DFT results

rev-vdW-DF2 run on one substitutional fluorine atom on the titanium sublattice 4.6 Å beneath the Si/Ti-terminated (131) facet of TiSi2 in the C54 structure, cell edges a₀ < b₀ < c₀, F sits off the site in the optimized structure (remark: a host atom moved far off its site) finished: signed vertical distance of F above the clean slab's top atoms = -4.47 Å, F off-centering distance = 1.43 Å, nearest F–Si separation = 1.77 Å, nearest F–Ti separation = 2.11 Å, QTAIM charge of F = -0.90 e, greatest distance moved by a host atom = 1.48 Å
rev-vdW-DF2 run on subsurface interstitial F under the W(110) surface, the most weakly bound atom of an adsorbed layer of 5.3 F atoms/nm² (3 per cell), with the others left on the surface, most stable site up to 2.15 Å deep finished: signed vertical distance of F above the clean slab's top atoms = -0.45 Å, nearest F–W separation = 2.08 Å, nearest-neighbor F–F distance between this atom and the rest of the layer = 2.58 Å, QTAIM charge of F = -0.80 e